{"compound": "EuGe26Si26Se", "space_group": "R3m", "method": "r2SCAN", "remark": "the magnetic order is undecided", "maximum on-site magnetic moment [μB]": 6.61, "magnetization [T]": 0.00, "absolute spin polarisation at the Fermi level [%]": 0.00, "lowest energy among non-FM spin configurations, referenced to FM [meV per magnetic atom]": -2}
{"compound": "Si4O7S2", "space_group": "C2", "system": "(001) surface", "method": "r2SCAN", "E_vac − EF [eV]": 7.43}
{"compound": "La2ReH6", "space_group": "Fm-3m", "method": "r2SCAN", "incompressibility [GPa]": 77}
{"compound": "ordered SnTe0.25Se0.75", "space_group": "P2_13", "method": "r2SCAN+rVV10", "net magnetic moment μ [μB per atom]": 0.00}